Computed values

According to r2SCAN+rVV10, acetylacetone (enol) adsorbed on Co(0001), with a full layer of H in fcc hollows (adsorbed without dissociation, 1.19/nm²) (remark: not checked against measurements) has an energy of adsorption, negative when adsorption is favorable of -0.63 eV. At the r2SCAN+rVV10 level, Hf(NMe2)4 adsorbed on TiN(111), with a full layer of O in the places of the next N, and H on one O in three (adsorbed without dissociation, 0.62/nm²) (remark: not checked against measurements; an idealized termination; at best metastable, as a reacted form is lower in r2SCAN+rVV10) shows an energy of adsorption, negative when adsorption is favorable of -0.92 eV. At the vdW-DF2 level, HCHO adsorbed on bare Ru(0001) (coverage 0.99 per nm², intact) (remark: the same calculation in r2SCAN+rVV10 missed its lab check) shows an energy of adsorption, negative when adsorption is favorable of -0.81 eV. At the rev-vdW-DF2 level, MeSO3H adsorbed on bare Cu(111) (adsorbed without dissociation, 1.14/nm²) (remark: the same calculation in r2SCAN+rVV10 missed its lab check) shows an energy of adsorption, negative when adsorption is favorable of -0.52 eV. At the r2SCAN+rVV10 level, OH adsorbed on Si(110), with one H on each top Si atom (coverage 0.80 per nm², intact) (remark: not checked against measurements; a bond of the surface opens) shows an energy of adsorption, negative when adsorption is favorable of -2.22 eV. According to rev-vdW-DF2//r2SCAN+rVV10, acetylacetone (enol) adsorbed on Si0.5Ge0.5(100)-(2×1), with one H on each dimer atom (adsorbed without dissociation, 0.82/nm²) (remark: not checked against measurements; one random arrangement of the alloy; at best metastable, as a reacted form is lower in r2SCAN+rVV10) has an energy of adsorption, negative when adsorption is favorable of -0.37 eV. At the r2SCAN+rVV10//rev-vdW-DF2 level, H2 adsorbed on Mo(110) precovered with 7.1 F per nm² (1.12 nm² cell) (remark: the same calculation in rev-vdW-DF2 missed its lab check on clean surfaces; the layer rearranges into a higher form than its reference, and a lower one may exist) shows an E$_{ad}$ (negative = bound) of -0.23 eV. At the HSE06-D3//r2SCAN+rVV10 level, W(CO)$_6$ on AlN(0001) terminated by a 3:1 mix of NH$_2$ and NH$_3$ on the top Al atoms (adsorbed without dissociation, 1.00/nm²) (remark: not checked against measurements; the slab has an unscreened polarization field) shows an energy of adsorption, negative when adsorption is favorable of -0.52 eV. At the RPBE//rev-vdW-DF2 level, cyclo[CH2CH2CH2CHCH] adsorbed on Si-terminated TaSi2(10-12) (remark: the same calculation in rev-vdW-DF2 missed its lab check) shows an E$_{ad}$ (negative = bound) of -0.02 eV and a formation energy ΔE$_f$ with respect to gaseous CH$_4$ and H$_2$ of 5.35 eV. According to r2SCAN+rVV10//rev-vdW-DF2, CO2 adsorbed on Si-terminated MnP-type RhSi(011) (axes b < a < c) (remark: the same calculation in rev-vdW-DF2 missed its lab check) has an E$_{ad}$ (negative = bound) of -0.91 eV and an E$_{form}$ (ref. H$_2$O(g), CH$_4$(g), H$_2$(g)) of 1.41 eV. According to r2SCAN+rVV10, CO$_2$ on clean CoSi$_2$(111) with a Si-Co-Si trilayer termination (adsorbed without dissociation, 0.91/nm²) (remark: not checked against measurements) has an energy of adsorption, negative when adsorption is favorable of -0.96 eV. At the rev-vdW-DF2//r2SCAN+rVV10 level, SiH$_2$Cl$_2$/InP(110), clean surface (adsorbed without dissociation, 0.68/nm²) (remark: the same calculation in r2SCAN+rVV10 missed its lab check; at best metastable, as a reacted form is lower in r2SCAN+rVV10) shows an energy of adsorption, negative when adsorption is favorable of -0.62 eV. According to HSE06-D3//r2SCAN+rVV10, AlMe2Cl adsorbed on aminated monoclinic HfO2(001), with 3.8 bridging NH2 and 3.8 bridging OH per nm² (adsorbed without dissociation, 0.95/nm²) (remark: not checked against measurements; counts from the monomer, though the vapour can be largely dimers; the surface is metastable, as it has a lower form) has an energy of adsorption, negative when adsorption is favorable of -2.25 eV. According to RPBE, atomic H adsorbed on bare tetragonal W2N(001), of the β-Mo2N type (coverage 0.68 per nm²) (remark: the same calculation in r2SCAN+rVV10 missed its lab check; the surface is metastable, as it has a lower form) has an energy of adsorption, negative when adsorption is favorable of -2.83 eV and an E$_{ad}$ referenced to 0.5 H$_2$ of -0.54 eV. According to r2SCAN+rVV10//rev-vdW-DF2, N$_2$ adsorbed on the Ni/Si-terminated NiSi(111) surface (remark: the same calculation in rev-vdW-DF2 missed its lab check) has an E$_{ad}$ (negative = bound) of -0.42 eV and a formation energy ΔE$_f$ with respect to gaseous NH$_3$ and H$_2$ of 1.57 eV. At the RPBE-D3//r2SCAN+rVV10 level, CoCp(CO)2 adsorbed on bare Ge(100), with buckled dimers (p(2×2)) (adsorbed without dissociation, 0.78/nm²) (remark: the same calculation in r2SCAN+rVV10 missed its lab check) shows an energy of adsorption, negative when adsorption is favorable of -0.94 eV. According to ωB97M-V//r2SCAN+rVV10, O2 adsorbed on amorphous SiO2 with 4.1 Si-CH3 per nm² (coverage 0.69 per nm², intact) (remark: not checked against measurements; one small patch, and a learned potential made the glass; at best metastable, as a reacted form is lower in r2SCAN+rVV10) has an energy of adsorption, negative when adsorption is favorable of -0.13 eV. At the RPBE//rev-vdW-DF2 level, SiClF3 adsorbed on Si-terminated tetragonal MoSi2(112) (remark: the same calculation in rev-vdW-DF2 missed its lab check) shows an E$_{ad}$ (negative = bound) of 0.12 eV and an E$_f$ (vs. HF(g), SiH$_4$(g), HCl(g), H$_2$(g)) of -4.04 eV. At the ωB97M-V//r2SCAN+rVV10 level, AlMe3 adsorbed on GaN(10-10), with one OH on each top Ga and one H on each top N (adsorbed without dissociation, 1.01/nm²) (remark: not checked against measurements; counts from the monomer, though the vapour can be largely dimers) shows an energy of adsorption, negative when adsorption is favorable of -1.51 eV. According to ωB97M-V//r2SCAN+rVV10, ClF$_3$ on mixed F/NH-terminated β-Si$_3$N$_4$(0001), 6.0 F and 6.0 NH per nm² (adsorbed without dissociation, 0.67/nm²) (remark: not checked against measurements) has an energy of adsorption, negative when adsorption is favorable of -0.38 eV. According to ωB97M-V//r2SCAN+rVV10, dicobalt hexacarbonyl tert-butylacetylene adsorbed on hydroxylated anatase TiO2(001), with 4.7 terminal OH per nm² (adsorbed without dissociation, 0.78/nm²) (remark: not checked against measurements; the real surface's reconstruction is left out) has an energy of adsorption, negative when adsorption is favorable of -1.15 eV. At the r2SCAN+rVV10//rev-vdW-DF2 level, CH$_2$CHCCH adsorbed on the Ir (211) facet (remark: the same calculation in rev-vdW-DF2 missed its lab check) shows an E$_{ad}$ (negative = bound) of -4.81 eV and a formation energy ΔE$_f$ with respect to gaseous CH$_4$ and H$_2$ of 2.82 eV. According to HSE06-D3//r2SCAN+rVV10, TaCl5 adsorbed on amorphous Al2O3 with 7.2 OH per nm² (coverage 0.90 per nm², intact) (remark: not checked against measurements; one small patch, and a learned potential made the glass; the surface is metastable, as it has a lower form; a bond of the surface opens) has an energy of adsorption, negative when adsorption is favorable of -2.30 eV. According to vdW-DF2, HexSH adsorbed on bare θ-TaN(0001), ending in Ta (adsorbed without dissociation, 1.12/nm²) (remark: the same calculation in r2SCAN+rVV10 missed its lab check; the surface is metastable, as it has a lower form; at best metastable, as a reacted form is lower in r2SCAN+rVV10) has an energy of adsorption, negative when adsorption is favorable of -1.69 eV.